{"compound": "4H-SiC", "space_group": "P63mc", "system": "Si on C's site next to interstitial C, in its lowest form at each charge", "method": "HSE06 hybrid DFT", "remark": "not checked against measurements", "change in defect formation energy at -1.5% volumetric strain under hydrostatic deformation, charge state 0 [meV]": 512, "change in defect formation energy at +1.5% volumetric strain under hydrostatic deformation, charge state 0 [meV]": -499, "strain-induced shift in formation energy under -2% in-plane biaxial strain on (001), charge state q = 0 [meV]": 1697, "strain-induced shift in formation energy under +2% in-plane biaxial strain on (001), charge state q = 0 [meV]": -1624, "E_form(ε = -1%) − E_form(ε = 0), uniaxial σ ∥ [100], q = 0, lowest-energy orientation [meV]": 183, "E_form(ε = +1%) − E_form(ε = 0), uniaxial σ ∥ [100], q = 0, lowest-energy orientation [meV]": -405}
{"compound": "monoclinic HfO2", "space_group": "P21/c", "system": "Mg on Hf's site next to Ta on Hf's site, in its lowest form at each charge", "method": "HSE06 hybrid DFT", "remark": "the pair may not be bound; the supercell may bias an open shell's anisotropy; not checked against measurements", "ΔE_f (q = -3, E_F = E_VBM) at a hydrostatic volume change ΔV/V_0 = -1.5% [meV]": 104, "ΔE_f (q = -3, E_F = E_VBM) at a hydrostatic volume change ΔV/V_0 = +1.5% [meV]": -53, "ΔE_form (-2% biaxial strain, (001) plane, q = -3, E_F at VBM) [meV]": 218, "ΔE_form (+2% biaxial strain, (001) plane, q = -3, E_F at VBM) [meV]": -203, "ΔE_f (q = -3, E_F = E_VBM) at -1% strain under uniaxial stress along [100] [meV]": 138, "ΔE_f (q = -3, E_F = E_VBM) at +1% strain under uniaxial stress along [100] [meV]": -135}